{"formula": "ScCoC₂", "sg": "P4/nmm", "xc": "PBEsol+DMFT", "largest persistent d-electron local moment in the paramagnet [Bohr magnetons]": 0.080, "largest unscreened (instantaneous) d-shell local moment [Bohr magnetons]": 1.415, "ratio of the quasiparticle effective mass to the band mass": 1.188}
{"formula": "Ba2SrRuO6", "sg": "R-3", "xc": "PBEsol+DMFT", "remark": "not the ground state", "largest persistent d-electron local moment in the paramagnet [Bohr magnetons]": 1.454, "largest unscreened (instantaneous) d-shell local moment [Bohr magnetons]": 2.105, "ratio of the quasiparticle effective mass to the band mass": 2.213}
{"formula": "LaCo₂Ga", "sg": "R3̄m", "xc": "PBEsol+DMFT", "largest persistent d-electron local moment in the paramagnet [Bohr magnetons]": 0.492, "largest unscreened (instantaneous) d-shell local moment [Bohr magnetons]": 1.496, "ratio of the quasiparticle effective mass to the band mass": 1.679}
{"formula": "VHfCN", "sg": "I4̄m2", "xc": "PBEsol+DMFT", "largest persistent d-electron local moment in the paramagnet [Bohr magnetons]": 0.380, "largest unscreened (instantaneous) d-shell local moment [Bohr magnetons]": 1.817, "ratio of the quasiparticle effective mass to the band mass": 1.433}
{"formula": "MoWS6", "sg": "P4cc", "xc": "PBEsol+DMFT", "largest persistent d-electron local moment in the paramagnet [Bohr magnetons]": 0.000, "largest unscreened (instantaneous) d-shell local moment [Bohr magnetons]": 1.653}
{"formula": "Ti₂Au₂C", "sg": "R3̄m", "xc": "PBEsol+DMFT", "largest persistent d-electron local moment in the paramagnet [Bohr magnetons]": 0.068, "largest unscreened (instantaneous) d-shell local moment [Bohr magnetons]": 1.563, "ratio of the quasiparticle effective mass to the band mass": 1.100}
{"formula": "BaCrNiAs₂", "sg": "I4̄m2", "case": "pressure: 12 GPa", "xc": "PBEsol+DMFT", "largest persistent d-electron local moment in the paramagnet [Bohr magnetons]": 1.593, "largest unscreened (instantaneous) d-shell local moment [Bohr magnetons]": 2.544, "ratio of the quasiparticle effective mass to the band mass": 2.779}
{"formula": "cubic NbC", "xc": "PBEsol+DMFT", "largest persistent d-electron local moment in the paramagnet [Bohr magnetons]": 0.034, "largest unscreened (instantaneous) d-shell local moment [Bohr magnetons]": 1.652, "ratio of the quasiparticle effective mass to the band mass": 1.054}